Computed values

We ran r2SCAN+rVV10 on the reaction O-H* + SiCl4 → O-SiCl3* + HCl on amorphous SiO2 with 4.1 OH per nm² (1.45 nm² cell) (remark: this method missed its lab check on barriers; one patch of a glass that a learned potential made; the slab has a lower form) and found that its ΔE‡ relative to the separated reactants is 0.51 eV.